Calculated properties

We ran PET-MAD-S 1.6 (machine-learned potential) on Ba<sub>8</sub>Ca in #139 and found that its shear modulus (Hill average) is 4.42 GPa, its Young's modulus (Hill average) is 11.11 GPa, its elastic constant C11 is 17.65 GPa, its elastic constant C12 is -1.15 GPa, its elastic constant C13 is 6.35 GPa and its elastic constant C33 is 9.73 GPa. When Ti substituting for Co in CoPt3 in Pm-3m (1 in 8) is calculated with HSE12, the density of states within about 0.4 eV of the Fermi level is 0.440 states/eV per atom, the spin polarisation near the Fermi level is -2.74 %, the net spin moment of the cell is 26.72 μB and the largest spin moment on one atom is 2.598 μB. We ran DFT-r2SCAN on the Au<sub>3</sub>In<sub>3</sub>Sn(11-20) surface in #148 (8.2 Å film) and found that its work function is 4.27 eV. When the (110) surface of Rh2ZnGe in Fm-3m (8.4 Å film) is calculated with r2SCAN+D3(BJ)-ATM, the surface energy is 1.52 J/m2. We ran DFT-r2SCAN on ZrScIr3In2 in Pm and found that its formation energy is -0.72 eV/atom. We ran DFT-HSE06 on gadolinium replacing indium (GdIn) (site 2 of 2) in bixbyite In<sub>2</sub>O<sub>3</sub> in #206 (1 in 16) and found that its calculated widest gap near the Fermi level is 2.705 eV, its calculated gap between filled and empty levels is 2.705 eV, its net spin moment of the cell is 7 μB and its largest spin moment on one atom is 6.913 μB. In experiments on undoped In2O3 (Ia-3), the band gap is 2.6 eV (298 K, indirect). When the Sr<sub>2</sub>RhGa(11-20) surface in #160 (4.3 Å film) is calculated with DFT-r2SCAN, the surface energy is 0.62 J/m2. We ran r2SCAN+rVV10 on the AuAg<sub>2</sub>Sn(100) surface in #119 (4.3 Å film) and found that its surface energy is 0.96 J/m2.